[ωB97X-D3(BJ)] gaseous PCl2(NiPr2), name: dichloro(diisopropylamino)phosphine: r(P-Cl) (center to ligand) = 2.080 angstrom, distance between P and N = 1.644 angstrom, Cl–P–Cl angle = 97 deg, angle between the P–Cl and P–N bonds = 103 deg